A neutral Al vacancy (site 2 of 2) in InGaAl2P4 [R3m] (32-atom cell) was studied in PBEsol, where its largest atomic spin magnetic moment equals 0.192 μ_B.
A S atom occupying a Sb lattice site (SSb) in trigonal ordered CaAuP₀.₅Sb₀.₅ [P3m1] (substituted fraction x = 1/9) was studied in PBEsol (remark: doubtful), where its ΔE_sub equals -0.29 eV.